Computed values

A Mn-for-Fe substitution in barium iron tantalate (Fm-3m) (site fraction 1/4) was studied in r²SCAN+rVV10 (remark: not the ground state), where its net spin magnetisation per cell equals 18.93 μ_B and its maximum site-projected spin moment equals 4.082 μ_B.
The neutral O vacancy (next to 1 Nb) in La2NbO5 (I4/m) (supercell of 32 atoms) was studied in PBEsol (remark: doubtful: the moment doesn't fit the electron count, so bands are partly filled on this k-mesh), where its net spin magnetisation per cell equals 0.500 μ_B and its maximum site-projected spin moment equals 0.104 μ_B.
Within LAK, a P-for-S substitution (next to 1 Hf and 2 Sn) in a sheet of HfSnS4 (12.5% P doping) is found to have a net spin magnetisation per cell of 1 μ_B and a maximum site-projected spin moment of 0.365 μ_B.
Within AM05, a Pd-for-Li substitution in LiSb3O8 (P21/c) (site fraction 1/4) (remark: doubtful: the moment doesn't fit the electron count, so bands are partly filled on this k-mesh) is found to have a net spin magnetisation per cell of 1.778 μ_B and a maximum site-projected spin moment of 1.182 μ_B.
Within mBEEF, a Re-for-Ni substitution in Ba3NiO4 (R-3c) (site fraction 1/4) is found to have a net spin magnetisation per cell of 7 μ_B and a maximum site-projected spin moment of 1.394 μ_B.
Cr substituting for Mg in MgCN2 (R-3m) (1 in 16) was studied in LDA, where its net spin magnetisation per cell equals 4 μ_B and its maximum site-projected spin moment equals 3.541 μ_B.
Within r2SCAN, a Se-for-I substitution in Sr2H2BrI (P4mm) (site fraction 1/8) is found to have a net spin magnetisation per cell of 1 μ_B and a maximum site-projected spin moment of 0.634 μ_B.
The neutral Cu vacancy in Cu2PtC6N8H6 (P-3m1) (supercell of 69 atoms) was studied in vdW-DF-C09 (remark: doubtful), where its net spin magnetisation per cell equals 0.270 μ_B and its maximum site-projected spin moment equals 0.160 μ_B.
A Ga-for-Ge substitution in BaB2GeO6 (R-3) (site fraction 1/7) was studied in PBEsol, where its net spin magnetisation per cell equals 1 μ_B and its maximum site-projected spin moment equals 0.049 μ_B.
Within LDA, a Pb-for-In substitution (next to 1 As and 3 P) in In2Ga4PAs5 (P3m1) (site fraction 1/8) (remark: doubtful) is found to have a net spin magnetisation per cell of 0.337 μ_B and a maximum site-projected spin moment of 0.037 μ_B.
Within PBEsol, V substituting for Ti (3-fold site) in Ti2CoAl (Cm) (1 in 18) (remark: doubtful) is found to have a net spin magnetisation per cell of 0.000 μ_B and a maximum site-projected spin moment of 0.000 μ_B.
Within r2SCAN, the neutral Se vacancy (next to 1 Mn and 2 Pt) in a sheet of MnPt2Se6 (supercell of 27 atoms) (remark: doubtful: the moment doesn't fit the electron count, so bands are partly filled on this k-mesh) is found to have a net spin magnetisation per cell of 9.5 μ_B and a maximum site-projected spin moment of 3.803 μ_B.
Sb substituting for Ca in CaLu2O4 (Cmcm) (1 in 4) was studied in r2SCAN, where its net spin magnetisation per cell equals 1 μ_B and its maximum site-projected spin moment equals 0.174 μ_B.
Within r2SCAN, a Si-for-Ga substitution in NaGaTe2 (I-42d) (site fraction 1/8) is found to have a net spin magnetisation per cell of 0.999 μ_B and a maximum site-projected spin moment of 0.166 μ_B.
Within r²SCAN+rVV10, a F-for-O substitution (5-fold site) in RbLiCrO4 (P31c) (12.5% F doping) is found to have a net spin magnetisation per cell of 1 μ_B and a maximum site-projected spin moment of 0.839 μ_B.
A Sb-for-S substitution (site 1 of 8) in HfZr2SnS8 (P3m1) (site fraction 1/24) was studied in LDA (remark: doubtful: the moment doesn't fit the electron count, so bands are partly filled on this k-mesh), where its net spin magnetisation per cell equals 0.750 μ_B and its maximum site-projected spin moment equals 0.116 μ_B.